DFT results

Within PBEsol, Si(111) terminated with 2/3 Sb and 1/3 As (remark: counted from the hydrogen-terminated face) is found to have an induced surface stress Δσs of -0.223 N/m.